{"compound": "diamond cubic elemental silicon", "space_group": "Fd-3m", "system": "substitutional gallium adjacent to manganese in an interstitial position, charge 0, spin 2, about Cs symmetry, nucleus: Mn with 9 Si at 2.45 to 2.80 Å and 1 Ga at 2.49 Å, part of the defect and with the most spin", "method": "r²SCAN on HSE06 geometries", "net spin on the atom (in its Voronoi cell) [electrons]": 3.619}
{"compound": "monoclinic zirconium(IV) oxide", "space_group": "P2_1/c", "system": "niobium at the zirconium position adjacent to a vacant oxygen site, charge 0, spin 1/2, on the O site with 4 Zr at a mean 2.21 Å, about C1 symmetry, nucleus: Zr with 6 O at 2.03 to 2.31 Å, 3.35 Å from the atom with the most spin", "method": "PBEsol on HSE06 geometries", "net spin on the atom (in its Voronoi cell) [electrons]": 0.021}
{"compound": "rutile tin(IV) oxide", "space_group": "P4_2/mnm", "system": "indium at the tin position adjacent to indium at the tin position, charge +1, spin 3/2, about C1 symmetry, nucleus: Sn with 6 O at 2.01 to 2.16 Å, 5.17 Å from the atom with the most spin", "method": "DFT-HSE06", "remark": "a lower, rearranged state exists; a state with opposed spins is lower; the ground state is unsure", "net spin on the atom (in its Voronoi cell) [electrons]": -0.006, "net s spin on the atom (in its PAW sphere) [electrons]": -0.003, "net p spin on the atom (in its PAW sphere) [electrons]": -0.007, "net d spin on the atom (in its PAW sphere) [electrons]": -0.003, "net f spin on the atom (in its PAW sphere) [electrons]": 0.001}
{"compound": "baddeleyite-type hafnium(IV) oxide", "system": "vanadium at the hafnium position, charge +2, spin 1/2, about C1 symmetry, nucleus: V with 6 O at 1.73 to 2.25 Å, part of the defect, 2.85 Å from the atom with the most spin", "method": "PBEsol on HSE06 geometries", "remark": "a lower, rearranged state exists", "net spin on the atom (in its Voronoi cell) [electrons]": -0.009}
{"compound": "diamond (carbon)", "system": "substitutional hafnium, charge -1, spin 1/2, about D2d symmetry, nucleus: Hf with 12 C at 1.92 to 2.60 Å, part of the defect and with the most spin", "method": "r²SCAN on HSE06 geometries", "net spin on the atom (in its Voronoi cell) [electrons]": 0.309}
{"compound": "α-Al2O3", "space_group": "R-3c", "system": "Ca on Al's site next to Hf on Al's site, charge +2, spin 1, about C1 symmetry, nucleus: Hf with 6 O at 2.00 to 2.08 Å, part of the defect, 5.36 Å from the atom with the most spin", "method": "r²SCAN on HSE06 geometries", "net spin on the atom (in its Voronoi cell) [electrons]": 0.000}
{"compound": "ordered Hf0.5Zr0.5O2", "space_group": "Pc", "system": "yttrium at the hafnium position adjacent to hydrogen in an interstitial position, polar orthorhombic phase, Hf and Zr in alternate (001) planes, charge -1, spin 1/2, about C1 symmetry, nucleus: Hf with 7 O at 2.06 to 2.20 Å, 3.38 Å from the atom with the most spin", "method": "PBEsol on HSE06 geometries", "remark": "this charge is never the stable one", "net spin on the atom (in its Voronoi cell) [electrons]": 0.050}
{"compound": "4H-SiC", "space_group": "P63mc", "system": "B on C's site next to Mg on Si's site, 4H polytype, charge -2, spin 1/2, on the quasi-cubic site of C and the quasi-cubic site of Si, about C3v symmetry, nucleus: Si with 1 B at 1.89 Å and 3 C at 1.89 to 1.92 Å, 1.89 Å from the atom with the most spin, mean of 3 alike", "method": "DD-PBE0 on HSE06 geometries", "net spin on the atom (in its Voronoi cell) [electrons]": 0.020}